Simulation summary

[RPBE on rescaled r2SCAN geometries] TiAl (P4/mmm), freestanding 0.42-nm-thick (110)-oriented thin film, indices of the four-atom cell, 3 atomic layers, both faces Al-terminated, 300 K, current along [001] (remark: not checked against measurements): ballistic-limit G/W (chemical potential shift Δμ = -0.2 eV) = 4.38 G₀/nm, ballistic-limit G/W (chemical potential shift Δμ = -0.1 eV) = 3.41 G₀/nm, ballistic-limit G/W (chemical potential shift Δμ = +0.1 eV) = 3.35 G₀/nm, ballistic-limit G/W (chemical potential shift Δμ = +0.2 eV) = 3.32 G₀/nm
[HSE06-D3(BJ)//r2SCAN+rVV10] α-cristobalite SiO2(101) with 4.9 single silanols per nm², reaction O-Hf(NEtMe)3* + HCOOH → O-Hf(NEtMe)2(O2CH)* + HNEtMe (co-reactant's ligand exchange; following O-H* + Hf(NEtMe)4 → O-Hf(NEtMe)3* + HNEtMe; the grafted Hf is bonded to one O and one OH of the surface), 1.63 nm² cell (remark: r2SCAN+rVV10 missed its lab check on barriers; a higher saddle may lie on the way; a lower path may exist; other bonds change too; the saddle may be that of another motion): barrier for the back reaction of the adsorbed products = 1.43 eV
[HISS] amorphous In-Sn-O (In:Sn = 9:1) (remark: a learned potential made the glass; not checked against measurements; larger cells give narrower gaps): theoretical band gap counting localised tail states as part of the bands = 2.88 eV
[optB88-vdW//rev-vdW-DF2] the reaction CH3C(CH2)(CH3)N* → CH3C(CH3)N* + CH2* on Mo(110) (remark: not checked against measurements): reaction energy E_rxn, non-interacting separate adsorbates = -0.18 eV
[r²SCAN] InGaZnO4 in the amorphous phase, Zn atom (bonded to 4 O and 1 H; to 5 O without the defect; 1.75 Å from the defect) at interstitial H (charge -1; as H on metal; nearest metals Zn at 1.6 Å, Zn at 1.8 Å, Ga at 2.6 Å, Zn at 2.7 Å and In at 3.2 Å) (remark: not checked against measurements; a learned potential made the glass; usually not the lowest form at this charge; without the cell's charged background, about 0.2 eV higher per unit of positive charge; with the core hole its sign may differ): initial-state Zn 1s binding energy relative to the average for zinc in the defect-free film = 0.04 eV, initial-state zinc 1s core-electron binding energy minus that of the same atom without the defect = -0.05 eV
[transition-state theory on r2SCAN+rVV10] pristine Ru(0001), reaction [C4H11O3P]* + Ru(dmbd)(CO)3 → [C4H11O3P]Ru(dmbd)(CO)2* + CO (Ru(dmbd)(CO)3 = tricarbonyl(2,3-dimethylbutadiene)ruthenium) at a full inhibitor layer of butylphosphonic acid (bound by BuPO3H2 → PC4H10O3* + ½ H2; 5.7 per nm²), 1.57 nm² periodic slab, gas held at 10 Pa (remark: not checked against measurements; from a constrained structure, not a true saddle; the reference layer relaxed to a lower form; with estimated vibrations): log10 of the frequency factor for reaction of the adsorbed molecule in s⁻¹ at 250 °C = 11.7, log10 of the rate constant from the adsorbed state in s⁻¹ at 250 °C = -56.6
[optB88-vdW//rev-vdW-DF2] SiH3I* ⟶ SiH2I* + H* at the Si-terminated (011) facet of PtSi (lattice constants b < a < c) (remark: not checked against measurements): reaction energy E_rxn, non-interacting separate adsorbates = -1.26 eV
[scalar-relativistic r2SCAN] an isolated pair of neutral Y and Cd atoms, lowest electronic state found, relative to the separate atoms (remark: not checked against measurements): two-body interaction energy at 0.7 Å separation = 938.0 eV, two-body interaction energy at 0.8 Å separation = 562.3 eV, two-body interaction energy at 0.9 Å separation = 341.2 eV, two-body interaction energy at 1 Å separation = 214.0 eV, two-body interaction energy at 1.1 Å separation = 138.6 eV, two-body interaction energy at 1.2 Å separation = 92.06 eV